Calculated properties

According to r2SCAN meta-GGA, orthorhombic Mg₂CuN [No. 63] has an unscreened intraband plasma energy of 4.14 eV, a smallest principal Drude plasma energy ħω_p of 1.60 eV, an energy of the lowest plasmon mode of 11.43 eV, a solar absorptance at zero transmittance of 42 %, a fraction of daylight transmitted by a 10-nm-thick film of 39 % and a width of the hyperbolic region of 1.51 eV.

According to r2SCAN meta-GGA, rhombohedral Ti₅Au₂C₃ [No. 166] has an unscreened intraband plasma energy of 3.09 eV, a smallest principal Drude plasma energy ħω_p of 2.80 eV, an energy of the lowest plasmon mode of 11.72 eV, a solar absorptance at zero transmittance of 44 %, a fraction of daylight transmitted by a 10-nm-thick film of 27 % and a width of the hyperbolic region of 0.00 eV.

According to r2SCAN meta-GGA, orthorhombic NiB [No. 62] has an unscreened intraband plasma energy of 4.72 eV, a smallest principal Drude plasma energy ħω_p of 4.27 eV, an energy of the lowest plasmon mode of 9.84 eV, a solar absorptance at zero transmittance of 44 %, a fraction of daylight transmitted by a 10-nm-thick film of 27 % and a width of the hyperbolic region of 0.00 eV.

According to r2SCAN meta-GGA, tetragonal Sr₂Ir₃AuGa₄ [No. 115] has an unscreened intraband plasma energy of 3.92 eV, a smallest principal Drude plasma energy ħω_p of 3.25 eV, an energy of the lowest plasmon mode of 13.09 eV, a LSPR quality factor −ε′/ε″ (λ = 633 nm) of 0.29, a solar absorptance at zero transmittance of 37 % and a fraction of daylight transmitted by a 10-nm-thick film of 28 %.

At the r2SCAN meta-GGA level, tetragonal PdCuGa₄ [No. 140] shows an unscreened intraband plasma energy of 6.89 eV, an energy of the lowest plasmon mode of 14.80 eV, a LSPR quality factor −ε′/ε″ (λ = 633 nm) of 0.85, a solar absorptance at zero transmittance of 24 %, a fraction of daylight transmitted by a 10-nm-thick film of 22 % and a width of the hyperbolic region of 0.00 eV.

According to r2SCAN meta-GGA, tetragonal Ac₂PuN₄ [No. 139] has an unscreened intraband plasma energy of 1.68 eV, a smallest principal Drude plasma energy ħω_p of 0.61 eV, an energy of the lowest plasmon mode of 11.62 eV, a solar absorptance at zero transmittance of 73 %, a fraction of daylight transmitted by a 10-nm-thick film of 65 % and a width of the hyperbolic region of 0.00 eV.

According to r2SCAN meta-GGA, TbZn3 [Pnma] has an unscreened intraband plasma energy of 3.65 eV, a smallest principal Drude plasma energy ħω_p of 3.25 eV, an energy of the lowest plasmon mode of 13.50 eV, a LSPR quality factor −ε′/ε″ (λ = 633 nm) of 0.05, a solar absorptance at zero transmittance of 40 % and a fraction of daylight transmitted by a 10-nm-thick film of 22 %.

At the r2SCAN meta-GGA level, monoclinic Au₆GaSb₂ [No. 12] shows an unscreened intraband plasma energy of 4.67 eV, a smallest principal Drude plasma energy ħω_p of 4.36 eV, an energy of the lowest plasmon mode of 9.72 eV, a LSPR quality factor −ε′/ε″ (λ = 633 nm) of 0.72, a solar absorptance at zero transmittance of 28 % and a fraction of daylight transmitted by a 10-nm-thick film of 19 %.

At the r2SCAN+rVV10 level, Ba2GaSb2 [C2/m] shows an unscreened intraband plasma energy of 2.02 eV, a smallest principal Drude plasma energy ħω_p of 0.94 eV, an energy of the lowest plasmon mode of 10.45 eV, a solar absorptance at zero transmittance of 64 %, a fraction of daylight transmitted by a 10-nm-thick film of 35 % and a width of the hyperbolic region of 0.23 eV.

According to r2SCAN meta-GGA, tetragonal Mg₅NiAg₄ [No. 123] has an unscreened intraband plasma energy of 7.45 eV, a smallest principal Drude plasma energy ħω_p of 7.00 eV, an energy of the lowest plasmon mode of 8.92 eV, a LSPR quality factor −ε′/ε″ (λ = 633 nm) of 0.70, a solar absorptance at zero transmittance of 21 % and a fraction of daylight transmitted by a 10-nm-thick film of 23 %.

According to r2SCAN meta-GGA, monoclinic Pt₅Ge [No. 12] has an unscreened intraband plasma energy of 4.82 eV, a smallest principal Drude plasma energy ħω_p of 3.71 eV, a LSPR quality factor −ε′/ε″ (λ = 633 nm) of 0.39, a solar absorptance at zero transmittance of 33 %, a fraction of daylight transmitted by a 10-nm-thick film of 18 % and a width of the hyperbolic region of 0.00 eV.

According to r2SCAN meta-GGA, monoclinic ordered AuIn₀.₅Al₀.₅ [No. 11] has an unscreened intraband plasma energy of 7.06 eV, a smallest principal Drude plasma energy ħω_p of 5.82 eV, an energy of the lowest plasmon mode of 12.22 eV, a LSPR quality factor −ε′/ε″ (λ = 633 nm) of 0.85, a solar absorptance at zero transmittance of 22 % and a fraction of daylight transmitted by a 10-nm-thick film of 19 %.